Computed values

Within ωB97M-V/SMD//B3LYP-D4 with 12 explicit outer waters, aqueous [VF6]⁻ (octahedral, singlet) is found to have a total intrinsic atomic orbital (IAO) charge on the outer waters of -0.10 e.

Within ωB97M-V/SMD//B3LYP-D4 with 12 explicit outer waters, the [Ru(NH$_{2}$OH)$_{2}$(H$_{2}$O)$_{4}$]³⁺ complex in water (octahedral, doublet, ligand bound by 1 O on N and 1 amine N, protonated at O on N and amine N; ligand, in any protonation state: hydroxylamine) is found to have a total intrinsic atomic orbital (IAO) charge on the outer waters of 0.79 e.

Within ωB97M-V/SMD//B3LYP-D4 with 12 explicit outer waters, the [Zn(C$_{3}$H$_{6}$NO$_{3}$)(H$_{2}$O)$_{4}$]⁺ cation in water (octahedral, singlet, ligand bound by 1 amine N and 1 carboxyl O, protonated at alcohol O; ligand, in any protonation state: L-serinate) is found to have a total intrinsic atomic orbital (IAO) charge on the outer waters of 0.23 e.

aqueous [Mg(C2H6O7P2)(H2O)4] (octahedral, singlet, ligand bound by 2 phosphoryl O, protonated at alcohol O and phosphoryl O ×2; ligand, in any protonation state: 1-hydroxyethane-1,1-diphosphonate) was studied in ωB97M-V/SMD//B3LYP-D4 with 12 explicit outer waters, where its total intrinsic atomic orbital (IAO) charge on the outer waters equals -0.04 e.